initially bare α-quartz SiO2(0001), closed by siloxane bridges, after replacing 1.4 O per nm² by S, reaction O(surface) + H2S(g) → S(surface) + H2O(g), 1.44 nm² cell
functional: rev-vdW-DF2//r2SCAN+rVV10
remark: not checked against measurements
mean energy of reaction for building up this coverage from zero: 1.55 eV
mean ΔE_rxn from 0.7 nm⁻² up to this coverage: 1.54 eV